{"formula": "cubic CoSe₂", "sg": "Pa3̄, no. 205", "xc": "LAK", "cell parameter a [Å]": 6.263, "experiment": "a = 5.859 Å"}
{"formula": "NaCl-type BaO", "xc": "revPBE+D3", "cell parameter a [Å]": 5.541, "experiment": "a = 5.53 Å (rock salt)"}